DFT results

PBEsol run on ordered Ge0.25Si0.75(110) (space group Pmn21, #31), slab thickness 10.4 Å, H-passivated finished: CBM depth below vacuum = 3.7 eV
PBE run on Hg3Se2Te(010) (space group Imm2, #44), 6.8 Å slab finished: CBM depth below vacuum = 4.6 eV
PBE run on copper silver sulfide(100) (space group Cmcm, #63), 7.8 Å slab finished: CBM depth below vacuum = 4.0 eV
r2SCAN run on ordered Mg0.8Zn0.2O(100) (space group C2/m, #12), 17.2 Å slab finished: CBM depth below vacuum = 3.8 eV
rVV10 run on In2S2Se(100) (space group C2, #5), 14.8 Å slab finished: CBM depth below vacuum = 5.6 eV
PBE+D3(BJ) run on alpha-tin(II) oxide (space group P4/nmm, #129), 2D sheet, thickness of 2 layers finished: CBM depth below vacuum = 3.5 eV; vs observed: SnO (P4/nmm): electron affinity = 3.8 eV (printed film about 4 nm thick, UPS)
revPBE+D3 run on CsSbF6 (space group R-3), (11-20) surface, 12.2 Å film finished: CBM depth below vacuum = 4.6 eV
vdW-DF run on sphalerite-type cadmium(II) telluride(110), 4.6 Å slab finished: CBM depth below vacuum = 3.1 eV; vs observed: CdTe (zinc blende, F-43m): electron affinity = 4.3 eV
r2SCAN+D4 run on diantimony triselenide (space group Pnma, #62), 2D sheet, thickness of 2 layers finished: CBM depth below vacuum = 4.2 eV; vs observed: Sb2Se3 (Pnma): electron affinity = 4.15 eV
PBE run on tin(IV) oxide, (110) thin film, about 7 Å thick, with zirconium in place of the outermost tin finished: CBM depth below vacuum = 4.0 eV
PBE run on Ge2SiC(11-20) (space group P3m1, #156), 7.0 Å slab finished: CBM depth below vacuum = 4.4 eV
HSE06 run on dicopper tin trisulfide(010) (space group Cc, #9), 17.2 Å slab finished: CBM depth below vacuum = 4.7 eV
PBEsol run on Al2CaSi2(11-20) (space group P-3m1, #164), 8.3 Å slab finished: CBM depth below vacuum = 3.6 eV
PBEsol run on rocksalt silver monochloride(001) (space group Fm-3m, #225), 21.8 Å slab finished: CBM depth below vacuum = 4.5 eV; vs observed: AgCl (Fm-3m): electron affinity = 3 eV
PBEsol+D3 run on AlB3N2P2 (space group Cm), sheet, 2 layers (remark: doubtful) finished: CBM depth below vacuum = 3.9 eV
PBE run on beta-trisilicon tetranitride(0001), 4.4 Å slab finished: CBM depth below vacuum = 4.6 eV; vs observed: Si3N4 (amorphous): electron affinity = 2 eV
PBEsol run on Al2NP(11-20) (space group P3m1, #156), 15.7 Å slab finished: CBM depth below vacuum = 4.5 eV
r2SCAN run on InAlP2 (space group R3m), (11-20) surface, 8.0 Å film finished: CBM depth below vacuum = 4.0 eV
PBE0@PBE run on WSeTe (space group R3m), sheet, 2 layers (remark: doubtful) finished: CBM depth below vacuum = 4.0 eV
PBEsol run on In3P2Sb (space group I-4m2), (100) surface, 10.8 Å film finished: CBM depth below vacuum = 4.1 eV
PBE+D4 run on ordered Ba0.5Sr0.5O(110) (space group P4/mmm, #123), 5.4 Å slab finished: CBM depth below vacuum = 1.2 eV
HSEsol run on InSb3Se3TeS2, 2D sheet (remark: doubtful) finished: CBM depth below vacuum = 4.6 eV
r2SCAN run on 3C-carborundum(110), slab thickness 6.2 Å, H-passivated finished: CBM depth below vacuum = 2.5 eV
PBE run on Al4BSb5(100) (space group Imm2, #44), 4.2 Å slab finished: CBM depth below vacuum = 3.8 eV
HSE06@PBE run on AlGaInAs3(11-20) (space group P3m1, #156), 8.2 Å slab finished: CBM depth below vacuum = 3.8 eV
PBE run on In3P2As (space group P3m1), (11-20) surface, 4.3 Å film finished: CBM depth below vacuum = 3.6 eV
PBE run on calcium difluoride(001) (space group Pnma, #62), 3.5 Å slab finished: CBM depth below vacuum = 1.5 eV
PBEsol run on Mg5ZnO6 (space group C2/m), (100) surface, 19.0 Å film finished: CBM depth below vacuum = 1.8 eV
r2SCAN run on Al5N2P2As(11-20) (space group R3m, #160), 5.4 Å slab finished: CBM depth below vacuum = 4.5 eV
HSEsol run on ordered Hf0.5Ti0.5O2(010) (space group P21/m, #11), 5.5 Å slab (remark: doubtful: the cell's symmetry or starting geometry may have kept it from a lower structure) finished: CBM depth below vacuum = 3.3 eV
HSE06@PBE run on ordered Cd0.5Zn0.5S(11-20) (space group R3m, #160), 7.9 Å slab finished: CBM depth below vacuum = 3.8 eV
PBEsol run on Ge2N2O(010) (space group Cmc21, #36), 11.7 Å slab finished: CBM depth below vacuum = 4.9 eV